r²SCAN run on wurtzite MgTe finished: electronic permittivity by r2SCAN = 4.99
Boltzmann equation in r2SCAN+U run on Li4NiSb2O8 (#14) finished: share of the lattice thermal conductivity that is tunnelling between modes at 300 K by the Boltzmann equation in r2SCAN+U = 18.00 %, mean width of the phonons, as a share of their frequency, in r2SCAN+U at 300 K = 2.4 %
r2SCAN+rVV10 run on La2SiO2 (I4/mmm) finished: volume = 22 Å³ per atom
r²SCAN run on rosiaite-type PbSb2O6 finished: formation energy = -1.6 eV per atom